First-principles data

Formula; Space group; Case; Functional; Remark; Result
clean RuAl(110) surface; -; "surface Ru atom (bonded to H, 6 Al and 4 Ru, and to S of the adsorbate; 0.2 Å above the adsorbate-free surface's top heavy atom) beside reacted MeSH (split into CH3S (on Ru) and H (on Ru)), areal coverage of 1.00 per square nanometer"; PBEsol ΔSCF on r2SCAN+rVV10 geometries; "its lab check passed, but had no case like this; other products may be lower"; Ru 3d5/2 binding energy shift relative to the substrate peak 0.41 eV
single Br atom on freestanding pristine 1L h-BN; -; -; RPBE-D3(0) on r2SCAN+rVV10 geometries; "r2SCAN+rVV10 missed the one such barrier measured; bonds of the sheet break open; the atom probably desorbs more easily than it passes; partly strain, at r2SCAN+rVV10's lattice constant"; through-sheet diffusion barrier measured from the landing position 9.72 eV
YF3(010); -; reaction Y* + 3 F* + pyridine(g) → Y vacancy + YF3(py)(g) (py = pyridine) at a top Y atom (originally bonded to 8 F), 1.66 nm² cell; rev-vdW-DF2//r2SCAN+rVV10; not checked against measurements; overall reaction energy per removed atom 4.17 eV
a-InGaZnO₄ model prepared by cooling at 3 K/ps; -; "O atom (bonded to 1 Ga and 3 Zn; 3.10 Å from the defect) at an O vacancy holding one H (charge -1; as H on metal; the missing O was bonded to 2 Ga and 1 Zn; nearest metals Ga at 1.6 Å, Zn at 1.7 Å, Ga at 2.1 Å, Ga at 3.1 Å and Zn at 3.5 Å)"; DFT-r2SCAN; "such values missed their lab check; a learned potential made the glass; it may ionize in a larger cell; metals trap two of the electrons, and in HSE06 such forms are almost never as stable as charge +1; the sign means little, as η is near 1"; "NQCC C_Q for ¹⁷O 1.83 MHz; EFG tensor asymmetry 0.90"
H atom transfer from adsorbed SiHCl₂ to the Si-terminated C54-TiSi₂(111) surface, leaving SiCl₂*; -; -; optB88-vdW//rev-vdW-DF2; not checked against measurements; energy of reaction with all species adsorbed separately -0.07 eV
an O vacancy near the interface of amorphous SiO2 on amorphous InGaZnO4; -; 3.1 Å into the amorphous InGaZnO4 from interface 2, total charge +2, reaction: H in the O vacancy + H on a nearby anion → the vacancy + H2; DFT-HSE06; "one path at one site in one model; the H2 is bound to the site; the reactants have a lower arrangement; not checked against measurements"; forward reaction barrier 1.10 eV
p(2×2)-O/Ir(111) (0.25 ML, fcc hollow); -; C atom (bonded to 3 H and C) of intact adsorbed acetic acid, areal coverage of 0.98 per square nanometer; r2SCAN ΔSCF on r2SCAN+rVV10 geometries; "not checked against measurements; at best metastable, as a reacted form is lower; the hole is probably overscreened in this small cell"; "ΔBE(C 1s) vs. C bonded to 3 H and C in AcOH(g) after adding Φ of the adsorbate-free surface -0.43 eV; final-state contribution to the C 1s core-level shift relative to C bonded to 3 H and C in gas-phase AcOH after adding the work function of the adsorbate-free surface -1.61 eV"
substitution equilibrium [SnCl(H₂O)₅]³⁺ + Cl⁻ ⇄ [SnCl₂(H₂O)₄]²⁺ + H₂O in aqueous medium; -; -; ωB97M-V/SMD//B3LYP-D4 with no outer waters; "this method missed its lab check; the method's mean absolute error on like measurements is 8.1 log units"; "binding constant expressed as log10 K at 25 °C 18.4; ΔrG° at 25 °C -105.1 kJ/mol"
Y_Hf–V_O pair at the 180° domain wall lying in the (110) plane of the polar o-phase (Pca2₁) of HfO₂; -; with the tetragonal pattern reversed and the polar layers in register, charge +1, defect at (0, 0, 0) and (0.25, -0.25, 0.25) of the non-polar parent's cell, 3-fold O site, one defect per 73 Å² of wall, wall moving with oxygen crossing the cation plane; PBEsol on r2SCAN+rVV10 geometries; "not checked against measurements; depends on the cell's width; an upper bound; uncorrected for its images' field, which can attract the wall"; "ΔE‡ of the domain-wall step through the defect, easier direction 0.189 eV; domain-wall step barrier through the defect, harder direction 1.109 eV; ΔE_barrier for the DW to pass the defect, overall, easier direction 1.277 eV; overall migration barrier of the domain wall past the defect in the harder direction 1.278 eV"
hydroxylated monoclinic HfO2(-111), with 2.3 terminal OH and 2.3 bridging OH per nm²; -; "surface O atom (bonded to 2 Hf, and to C of the adsorbate; 0.9 Å below the adsorbate-free surface's top heavy atom) beside intact adsorbed MeCHO, coverage 0.76 per nm²"; r2SCAN ΔSCF on r2SCAN+rVV10 geometries; "its lab check passed, but had no case like this; a bond of the surface opens"; "O 1s core-level binding energy (CLBE, from the surface's pre-adsorption vacuum level, aligned to one measured peak) 536.35 eV; O 1s binding energy shift relative to the substrate peak 1.15 eV; initial-state contribution to the substrate-referenced oxygen 1s binding-energy shift 0.70 eV; core-hole screening contribution to the O 1s BE shift relative to the substrate signal 0.45 eV"
freestanding Hf₀.₅Zr₀.₅O₂ membrane with (010) faces and 6 cation layers, derived from the polar oIII polymorph (Pca2_1); -; [001] polar axis, layer-by-layer Hf/Zr ordering, peroxide-type O adsorption on both faces (1 added O per face per 27 Å²); r2SCAN+rVV10; not checked against measurements; "polar displacement at the film center normalized to the bulk value (along the bulk polar direction) 86 %; magnitude of the in-plane relative cation–anion displacement in the middle of the slab 0.248 angstrom; unsigned cation–anion polar displacement along the film normal at mid-thickness 0.000 angstrom"
coherently strained Co on Ni(100); -; -; rev-vdW-DF2; "the same calculation in r2SCAN+rVV10 missed its lab check on wetting; the program warned about an electronic state"; "formation energy per atom of monolayer 2 relative to the unstrained bulk metal -0.01 eV; formation energy per atom of monolayer 3 relative to the unstrained bulk metal 0.00 eV"
aluminum and tungsten co-doped tetragonal-phase ZrO₂ (P42/nmc), at 12.5% and 6.25% of cation sites, respectively; -; zero pressure, one Zr₂₆Al₄W₂O₆₄ SQS; r2SCAN+rVV10; the tetragonal cell is distorted, and is tetragonal only on average; "mean atomic charge of Al from Bader analysis 2.59 e; mean atomic charge of Zr from Bader analysis 2.69 e; mean atomic charge of W from Bader analysis 3.13 e; mean atomic charge of O from Bader analysis -1.35 e"
a-Al₂O₃ with an OH site density of 7.2 sites/nm²; -; "reaction [C5H7O2]* + Mo(NMe2)4 → NMe2* + [C5H7O2]Mo(NMe2)3* (Mo(NMe2)4 = tetrakis(dimethylamido)molybdenum) at a full inhibitor layer of acetylacetone (enol) (bound by Hacac + OH* → C5H7O2* + H2O; 3.6 per nm²), 10 Pa gas pressure, 1.11 nm² cell"; transition-state theory on HSE06-D3(BJ)//r2SCAN+rVV10; "not checked against measurements; a higher saddle may lie on the way; from a constrained structure, not a true saddle; one patch of a glass that a learned potential made; the slab has a lower form; with estimated vibrations"; log10 of the rate constant from the adsorbed state in s⁻¹ at 250 °C -16.0
cubic boron phosphide; -; Mo interstitial (Moᵢ); r2SCAN with HSE06 band edges; a lower state may be missing; lowest thermodynamically stable charge state 0.00 e
amorphous indium gallium zinc oxide with an atomic ratio of In:Ga:Zn = 10:1:1; -; "O atom (bonded to 4 In; 3.78 Å from the defect) at an O vacancy (charge +2; the missing O was bonded to 4 In; nearest metals In at 2.1 Å, In at 2.3 Å, In at 2.7 Å, In at 2.9 Å and In at 3.2 Å)"; DFT-r2SCAN; "not checked against measurements; a learned potential made the glass; without the cell's charged background, about 0.2 eV higher per unit of positive charge; with the core hole its sign may differ"; "ΔEB(O 1s, initial state) with respect to the pristine-film O average 0.14 eV; initial-state O 1s core-level binding energy shift relative to the same atom in the defect-free structure 0.17 eV"
gas-phase dissociation Ru(allyl)Cl(CO) → Ru(allyl)(CO) + Cl; -; -; r2SCAN-D4//ωB97X-D3(BJ); not checked against measurements; bond cleavage energy at 0 K 4.17 eV
the second transition state in the aqueous cleavage of the Zn-O bond of Zn(OH)(H2O)2-OZn(OH)(H2O)2 (a cluster model of an oxide of In, Ga, Zn or Sn, such as IGZO or ITO) by H3PO4; -; "3 further explicit waters, etchant at 1 mol/L, a path on which the metal first binds the new group; at this point: Zn-O breaks"; B3LYP-D4/C-PCM; -; "Zn-O bond distance (bond to the leaving group) 2.886 angstrom; magnitude of the imaginary frequency ν‡ 138 cm-1"
Cu (copper); Fm3̄m, #225; isotropic in-plane tensile strain, (111) orientation, out-of-plane lattice spacing optimized; DFT-r2SCAN; -; "separation r(Cu–Cu) of the neighboring atoms pulled apart most when biaxially strained by 0% 2.527 angstrom; separation r(Cu–Cu) of the neighboring atoms pulled apart most when biaxially strained by 0.8% 2.547 angstrom; separation r(Cu–Cu) of the neighboring atoms pulled apart most when biaxially strained by 2% 2.577 angstrom; separation r(Cu–Cu) of the neighboring atoms pulled apart most when biaxially strained by 4% 2.628 angstrom; separation r(Cu–Cu) of the neighboring atoms pulled apart most when biaxially strained by 6% 2.678 angstrom; separation r(Cu–Cu) of the neighboring atoms pulled apart most when biaxially strained by 8% 2.729 angstrom"
gas-phase dissociative ionization e⁻ + Al(tBu)2 → Al(tBu)⁺ + tBu + 2 e⁻; -; -; ωB97M-V//ωB97X-D3(BJ); not checked against measurements; thermochemical onset at 0 K 8.14 eV
Al (aluminum); -; Sn–vacancy pair moving on the Al sublattice, path: the lowest for long-range travel; RPBE; the same calculation in PBEsol missed its lab check; "activation volume for migration (positive when the barrier increases with pressure) 4.0 Å3; minimum ∂Em/∂ε_biax over orientations, (111) plane, tensile strain positive -29 meV/%; maximum ∂Em/∂ε_biax over orientations, (111) plane, tensile strain positive -12 meV/%; smallest signed change in migration barrier per unit tensile strain over all orientations, uniaxial stress along [100] -42 meV/%; largest (most positive) strain coefficient of the migration energy among orientations, under uniaxial tension along [100] 21 meV/%"
Rh₂Si (1 1 1); Pnma, #62; outer planes as cut: Si/Rh/Rh/Rh at depths of 0.0/0.6/0.8/1.0 Å, axes: 5.5 × 3.9 × 7.4 Å; RPBE//rev-vdW-DF2; not checked against measurements; surface energy (at mid-range chemical potentials) 2.13 J m⁻²
HfO₂ in the polar orthorhombic Pca2_1 structure with Y replacing 12.5% and Ti replacing 6.25% of the cations, charge-balanced by vacancies on 3.12% of the O sites; -; zero pressure, one Hf₂₆Y₄Ti₂O₆₂ SQS; DFT-HSE06; "not checked against measurements; the polar phase is strongly distorted"; "a-axis length 5.214 angstrom; lattice constant b 5.081 angstrom; cell parameter c 5.092 angstrom"
5-atom Mo cluster on the Rh(111) surface; -; energetically best arrangement flat on the substrate; DFT-PBEsol; -; "minimum Mo-Mo interatomic distance in the cluster 2.31 angstrom; d_min to surface Rh 2.46 angstrom; sum of the Bader charges of the cluster atoms 1.87 e; cluster-projected net spin moment, Hirshfeld scheme 0.0 μB; cluster adhesion energy referenced to the unrelaxed gas-phase cluster in its supported shape (positive means bound) 17.78 eV"